Cl at a symmetric tilt GB (Σ11, GB plane (113), rotation axis [1-10]) in Mo (bcc), interstitial, 3.04 solute atoms/nm² by r²SCAN (remark: the solute changed the boundary's structure) -> shortest Cl-Mo distance 2.33 Å, Bader charge of the Cl solute -0.90 e, expansion normal to the boundary, relative to the clean one 0.45 Å